Calculated properties

PBEsol run on rock-salt HfN (space group Fm-3m), (001) surface plane, d_slab = 9.0 Å finished: surface energy = 1.76 J/m2
PBEsol run on GeSi2N4 (space group P21/m), (010) surface, 7.4 Å film finished: surface energy = 2.62 J/m2
PBEsol run on orthorhombic AlGaTaSc (space group Pmm2), (110) surface plane, d_slab = 9.4 Å finished: surface energy = 1.58 J/m2
SevenNet-0 (machine-learned potential) run on GaAl4P5 (space group I-4), (100) surface, 8.7 Å film finished: surface energy = 1.32 J/m2
rVV10 run on tetragonal SnS2 (space group I-42d), (110) surface plane, d_slab = 10.9 Å (remark: doubtful: it includes the strain energy of another functional's geometry) finished: surface energy = 0.65 J/m2
r²SCAN run on zincite (ZnO), (10-10) surface plane, d_slab = 5.7 Å (remark: doubtful: it includes the strain energy of another functional's geometry) finished: surface energy = 0.96 J/m2
PBE run on trigonal Bi2Sn3 (space group P-3m1), (0001) surface plane, d_slab = 14.0 Å finished: surface energy = 0.18 J/m2
PBEsol run on rhombohedral AlGaNAs (space group R3m), (11-20) surface plane, d_slab = 3.6 Å finished: surface energy = 0.27 J/m2